Crystal	lab value	Functional	Computed band gap E_g [eV]
tri-alpha-PbO2-type ZnTa2O6	band gap = 4.36 eV	HSE06 hybrid DFT	4.75